First-principles data

At the r2SCAN meta-GGA level, Be<sub>4</sub>KAs<sub>2</sub>P (space group No. 12) shows a formation energy of -0.34 eV/atom.
According to PET-OMat-S (machine-learned potential), RuNbTi<sub>2</sub>N<sub>4</sub> (space group No. 187) has a lowest optical phonon at the zone centre (negative if imaginary) of -170.4 cm⁻¹.